Calculated properties

| Formula | Symmetry | Method | Result |
|---|---|---|---|
| (101) orthorhombic ThWSi2 surface | Pnma | r²SCAN+rVV10 | work function 3.51 eV |
| monoclinic LiBa16Cu31O32 | C2/m | hybrid DFT (HSE06) | energy of formation -1.44 eV/atom |